Simulation summary

| Compound | Symmetry | System | Theory | Formation energy [eV/atom] |
|---|---|---|---|---|
| HgIn2S4 | Pmm2 | - | r²SCAN | -0.56 |
| CsPt2P2 | I4/mmm, #139 | - | r²SCAN | -0.58 |
| CdZnS2 | I-42d, #122 | - | r²SCAN+rVV10 | -0.87 |
| 2H-barium manganite | P6_3/mmc, #194 | - | r²SCAN+U | -2.54 |
| Lu2O2(SO4) (lutetium oxysulfate) | I-42m, #121 | - | r²SCAN | -2.84 |
| WMoO6 | P2_1/m, #11 | no spin | r²SCAN+rVV10 | -2.13 |
| CsNi2As2 | I4/mmm, #139 | - | r²SCAN | -0.45 |
| Ca3O(OH)4 | R-3m, #166 | - | vdW-DF-cx | -2.13 |